DFT results

K₂Ca₂Si₂O₇ (P3̄1m) by DD-r²SCANH -> theoretical band-gap energy 8.73 eV
Mg₃Zn₄Ge₄TeO₁₈ (P3) by r2SCAN -> theoretical band-gap energy 3.32 eV
NaBrO₃ (P2₁3) by HSE06 -> theoretical band-gap energy 6.35 eV; vs experiment: optical gap = 4.85 eV (single crystal, fundamental absorption, indirect transitions, optical absorption)
Rb₄MgCdO₄ (I222), start: r²SCAN by GW (G0W0 from r²SCAN) -> theoretical band-gap energy 4.00 eV
Tl₂ZnSe₄ (P1) by DD-r²SCANH with spin-orbit coupling -> theoretical band-gap energy 1.01 eV
Rb₂SeF₆ (Fm3̄m) by HSE06 -> theoretical band-gap energy 5.63 eV
AgCd₃Te₄ (P4̄3m) by PBE -> theoretical band-gap energy 0.00 eV
Hg₂PtCl₇ (P1̄) by HSE06 -> theoretical band-gap energy 1.67 eV